Calculated properties

AuScO2 [R-3m] by DFT-r2SCAN → ρ 8.24 g cm⁻³, cohesive energy (E<sub>coh</sub>) 5.71 eV per atom
FeRuAl<sub>4</sub> [F222, No. 22], neutral iron vacancy (V<sub>Fe</sub>), μ_Fe at the Fe-rich limit by DFT-r2SCAN → defect formation enthalpy ΔH<sub>f</sub> 2.06 eV
alpha-germanium nitride by DFT-HSE06 → computed band gap 3.72 eV
Y<sub>3</sub>Ta<sub>7</sub>O<sub>22</sub> [P-31c, No. 163] by DFT-HSE06 → net spin moment 0.00 μ_B/atom
ZrTaOs2 [Fm-3m] by r²SCAN+rVV10 → decomposition energy ΔE<sub>d</sub> (compound minus competing phases) 76 meV per atom, density of states at the Fermi energy 0.75 per eV per atom
Co2Ni3Te [P63/m] by DFT-r2SCAN → ρ 8.59 g cm⁻³, decomposition energy ΔE<sub>d</sub> (compound minus competing phases) 96 meV per atom, cohesive energy (E<sub>coh</sub>) 4.27 eV per atom, density of states at the Fermi energy 0.77 per eV per atom
Zr<sub>3</sub>TiO [Pm-3m, No. 221] by r²SCAN+rVV10 → ρ 6.30 g cm⁻³, decomposition energy ΔE<sub>d</sub> (compound minus competing phases) 77 meV per atom, cohesive energy (E<sub>coh</sub>) 6.33 eV per atom, density of states at the Fermi energy 0.79 per eV per atom
CsEuF<sub>4</sub> [Pnma, No. 62] by DFT-r2SCAN (remark: the magnetic order is undecided) → net spin moment 1.00 μ_B/atom
Sr<sub>2</sub>AgP [R-3m, No. 166], neutral silver vacancy (V<sub>Ag</sub>) by DFT-r2SCAN (remark: unsure) → change in net magnetic moment per vacancy 0.00 μB
Ba<sub>6</sub>Mg<sub>19</sub>In<sub>4</sub> [C2/m, No. 12], hydrogen at an interstitial site (H<sub>i</sub>) by DFT-r2SCAN → binding energy of an extra hydrogen atom to the host lattice 0.94 eV, relaxation volume Ω<sub>rel</sub> of an interstitial hydrogen atom -9.6 Å3, change in total magnetic moment of the cell on adding one H atom -0.89 μB
HoAuO<sub>2</sub> [P6<sub>3</sub>/mmc, No. 194] by DFT-r2SCAN (remark: 4f moments left out) → net spin moment 0.00 μ_B/atom
CaSnTe<sub>2</sub> [Cmcm, No. 63] by HSE06+D3 → net spin moment 0.00 μ_B/atom
IrAsTe [P2<sub>1</sub>3, No. 198] by derived from HSE06, and from the study of doping limits (r²SCAN+rVV10, against HSE06's band edges) → width of the Fermi-level window between the doping limits 1.19 eV
NaCu3Pd4O12 [Im-3] by DFT-r2SCAN → formation enthalpy -0.65 eV per atom
Ag<sub>3</sub>Mg<sub>8</sub>InGa<sub>4</sub>Se<sub>16</sub> [P-4m2, No. 115] by HSEsol → ρ 4.38 g cm⁻³, decomposition energy ΔE<sub>d</sub> (compound minus competing phases) 72 meV per atom
HgZn<sub>2</sub>Te<sub>3</sub> [Cc, No. 9], copper at an interstitial site (Cu<sub>i</sub>) by r²SCAN+rVV10 (remark: may include the filling of a band) → binding energy of an extra copper atom to the host lattice -1.93 eV
ScNi<sub>3</sub>(100) [P4<sub>1</sub>2<sub>1</sub>2, No. 92] by DFT-r2SCAN → surface energy 2.08 J/m²
LiMoO<sub>2</sub> [Pmmn, No. 59] by r²SCAN+U → shear modulus 66 GPa, elastic modulus 166 GPa
Ba<sub>3</sub>In<sub>2</sub>Ge<sub>2</sub>Br<sub>2</sub> [P6<sub>3</sub>/mmc, No. 194] by r²SCAN+rVV10 → formation enthalpy -1.21 eV per atom
Cs<sub>3</sub>ScBr<sub>6</sub> [R-3c, No. 167] by r²SCAN+rVV10 → net spin moment 0.00 μ_B/atom
CsScThBTe2 [P3m1] by DFT-r2SCAN (remark: the magnetic order is undecided) → net spin moment 0.00 μ_B/atom
CsYO<sub>2</sub> [P6<sub>3</sub>/mmc, No. 194] by r²SCAN+rVV10 → ρ 5.79 g cm⁻³, decomposition energy ΔE<sub>d</sub> (compound minus competing phases) -61 meV per atom, cohesive energy (E<sub>coh</sub>) 5.68 eV per atom
LiTi<sub>5</sub>O<sub>8</sub> [C2/m, No. 12] by DFT-r2SCAN → mean atomic volume 10.5 Å^3/atom
vanadium pentoxide [P4/n, No. 85] by r²SCAN+D4 → compression modulus 36 GPa [measured: V2O5 (Pmmn): bulk modulus 50 GPa]
LiYO2 [R-3m], (01-12) surface by DFT-r2SCAN → surface energy 0.76 J/m²
RaBa<sub>3</sub>SrO(O<sub>2</sub>)<sub>4</sub>(001) [P4/nmm, No. 129] by HSE06, with the vacuum from r²SCAN → HSE06 ionization potential of the most stable surface 5.11 eV
Sr2ZnO2Cl2 [I4/mmm], (001) surface by DFT-r2SCAN → semilocal ionization energy 4.49 eV, EA (semi-local DFT) 2.14 eV
Nb5Ga2C4 [P63/mmc] by DFT-PBEsol → formation enthalpy -0.57 eV per atom
CaHf<sub>15</sub>O<sub>31</sub> [P1, No. 1] by DFT-HSE06 → computed band gap 5.32 eV
3C-silicon carbide [F-43m, No. 216] by DD-RSH-CAM → computed bandgap difference (lowest direct − fundamental, DD-RSH-CAM) 3.50 eV
Tm6Ni3Zn2 [I4/mmm] by DFT-r2SCAN → compression modulus 77 GPa
cesium platinide [P6<sub>3</sub>/mmc, No. 194] by r²SCAN+rVV10 → mean atomic volume 36.2 Å^3/atom